NbPdZn2 (P4/mmm) | r2SCAN | interband ε2 (3 eV): 15 | interband ε2 (5 eV): 6.7